Calculated properties

Q: What does an optimally tuned hybrid (PBE-based) give for Ac2 O4 Te1 Th1 (#123)?
A: The tuned short-range exact-exchange mixing parameter is 37.1 % and the spread of the Wannier function used for tuning is 3.17 Å².

Task: estimate the an optimally tuned hybrid (PBE-based) result for Sr3PbSe4 (I4/mmm).
Answer: tuned short-range exact-exchange mixing parameter 30.8 % and spread of the Wannier function used for tuning 5.18 Å²

Q: What does an optimally tuned hybrid (PBE-based) give for Cl2 I1 In3 (#12)?
A: The tuned short-range exact-exchange mixing parameter is 34.7 % and the spread of the Wannier function used for tuning is 3.01 Å².

Task: estimate the an optimally tuned hybrid (PBE-based) result for Bi1 La3 O8 Pb1 S3 (#9).
Answer: tuned short-range exact-exchange mixing parameter 20.8 % and spread of the Wannier function used for tuning 2.35 Å²

Q: What does an optimally tuned hybrid (PBE-based) give for TlLaF4 (P4/mmm)?
A: The tuned short-range exact-exchange mixing parameter is 60.1 % and the spread of the Wannier function used for tuning is 1.89 Å².

Task: estimate the an optimally tuned hybrid (PBE-based) result for cesium silver bismuth chloride double perovskite (#225).
Answer: tuned short-range exact-exchange mixing parameter 40.7 % and spread of the Wannier function used for tuning 1.63 Å²

Q: What does an optimally tuned hybrid (PBE-based) give for As4 Cu1 In1 Si2 (#82)?
A: The tuned short-range exact-exchange mixing parameter is 25.0 % and the spread of the Wannier function used for tuning is 3.57 Å².

Task: estimate the an optimally tuned hybrid (PBE-based) result for HgWO₄ (mercury(II) tungstate) (#13).
Answer: tuned short-range exact-exchange mixing parameter 20.5 % and spread of the Wannier function used for tuning 1.09 Å²

Task: estimate the an optimally tuned hybrid (PBE-based) result for tellurite (tellurium dioxide).
Answer: tuned short-range exact-exchange mixing parameter 23.5 % and spread of the Wannier function used for tuning 0.90 Å²

Q: What does an optimally tuned hybrid (PBE-based) give for K1 Na1 S1 Se2 (#4)?
A: The tuned short-range exact-exchange mixing parameter is 34.5 % and the spread of the Wannier function used for tuning is 4.29 Å².

Task: estimate the an optimally tuned hybrid (PBE-based) result for Ca1 F4 Pb1 (#227).
Answer: tuned short-range exact-exchange mixing parameter 44.0 % and spread of the Wannier function used for tuning 0.67 Å²

Q: What does an optimally tuned hybrid (PBE-based) give for Ca1 Cl4 Ge1 La2 (#164)?
A: The tuned short-range exact-exchange mixing parameter is 13.8 % and the spread of the Wannier function used for tuning is 6.67 Å².

Task: estimate the an optimally tuned hybrid (PBE-based) result for Cu2 Mg2 Se3 (#166).
Answer: tuned short-range exact-exchange mixing parameter 37.2 % and spread of the Wannier function used for tuning 2.25 Å²

Q: What does an optimally tuned hybrid (PBE-based) give for Ag1 Na1 S1 (#129)?
A: The tuned short-range exact-exchange mixing parameter is 26.5 % and the spread of the Wannier function used for tuning is 2.30 Å².

Q: What does an optimally tuned hybrid (PBE-based) give for Ba2 Cl2 Se1 (#164)?
A: The tuned short-range exact-exchange mixing parameter is 39.0 % and the spread of the Wannier function used for tuning is 4.26 Å².

Q: What does an optimally tuned hybrid (PBE-based) give for zinc blende silver(I) iodide?
A: The tuned short-range exact-exchange mixing parameter is 34.7 % and the spread of the Wannier function used for tuning is 5.78 Å².

Q: What does an optimally tuned hybrid (PBE-based) give for Cs1 Cu1 O1 (#63)?
A: The tuned short-range exact-exchange mixing parameter is 26.5 % and the spread of the Wannier function used for tuning is 1.46 Å².

Q: What does an optimally tuned hybrid (PBE-based) give for Cs1 Sb3 Te2 (#8)?
A: The tuned short-range exact-exchange mixing parameter is 21.5 % and the spread of the Wannier function used for tuning is 5.06 Å².

Task: estimate the an optimally tuned hybrid (PBE-based) result for As1 Cs1 F7 Sb1 (#1).
Answer: tuned short-range exact-exchange mixing parameter 44.9 % and spread of the Wannier function used for tuning 6.82 Å²

Q: What does an optimally tuned hybrid (PBE-based) give for Br3 Ca1 In1 (#63)?
A: The tuned short-range exact-exchange mixing parameter is 45.3 % and the spread of the Wannier function used for tuning is 1.95 Å².

Q: What does an optimally tuned hybrid (PBE-based) give for K3Au3As2 (R-3m)?
A: The tuned short-range exact-exchange mixing parameter is 24.1 % and the spread of the Wannier function used for tuning is 3.91 Å².

Q: What does an optimally tuned hybrid (PBE-based) give for Ag1 C2 O6 Rh1 (#148)?
A: The tuned short-range exact-exchange mixing parameter is 45.5 % and the spread of the Wannier function used for tuning is 0.88 Å².

Q: What does an optimally tuned hybrid (PBE-based) give for Hf1 O6 Ta1 Y1 (#15)?
A: The tuned short-range exact-exchange mixing parameter is 27.3 % and the spread of the Wannier function used for tuning is 1.11 Å².

Task: estimate the an optimally tuned hybrid (PBE-based) result for KAgI₂ (potassium diiodoargentate) (#36).
Answer: tuned short-range exact-exchange mixing parameter 47.8 % and spread of the Wannier function used for tuning 2.35 Å²

Q: What does an optimally tuned hybrid (PBE-based) give for NaIrS2 (R-3m)?
A: The tuned short-range exact-exchange mixing parameter is 12.9 % and the spread of the Wannier function used for tuning is 1.49 Å².

Q: What does an optimally tuned hybrid (PBE-based) give for Li₂TeO₃ (lithium tellurite) (#15)?
A: The tuned short-range exact-exchange mixing parameter is 28.6 % and the spread of the Wannier function used for tuning is 0.98 Å².

Q: What does an optimally tuned hybrid (PBE-based) give for CaCuTeF (P4/nmm)?
A: The tuned short-range exact-exchange mixing parameter is 31.1 % and the spread of the Wannier function used for tuning is 3.13 Å².

Q: What does an optimally tuned hybrid (PBE-based) give for ordered CsBr₁.₅Cl₁.₅ (#160)?
A: The tuned short-range exact-exchange mixing parameter is 44.1 % and the spread of the Wannier function used for tuning is 8.04 Å².

Task: estimate the an optimally tuned hybrid (PBE-based) result for Hg2 In1 Na1 O4 (#12).
Answer: tuned short-range exact-exchange mixing parameter 21.3 % and spread of the Wannier function used for tuning 0.99 Å²

Task: estimate the an optimally tuned hybrid (PBE-based) result for InS (indium monosulfide) (#61).
Answer: tuned short-range exact-exchange mixing parameter 24.2 % and spread of the Wannier function used for tuning 2.67 Å²

Q: What does an optimally tuned hybrid (PBE-based) give for chalcopyrite lithium gallium telluride?
A: The tuned short-range exact-exchange mixing parameter is 35.0 % and the spread of the Wannier function used for tuning is 2.88 Å².

Task: estimate the an optimally tuned hybrid (PBE-based) result for Rb2Se3 (Cmc21).
Answer: tuned short-range exact-exchange mixing parameter 37.5 % and spread of the Wannier function used for tuning 4.29 Å²